Ga2Tl2SeTe3 (#42), (100)-plane biaxial strain: +1%
functional: PBEsol
volume: 28.8 Å³ per atom

Hf4Ti4CN7 (#38)
functional: PET-MAD-S 1.6 (machine-learned potential)
volume: 10.8 Å³ per atom

Ga2Cd3Pt3 (#25), at p = 8 GPa
functional: PBEsol
volume: 15.7 Å³ per atom

AlIn5Sb6 (#115), at p = 6 GPa
functional: r2SCAN
volume: 30.8 Å³ per atom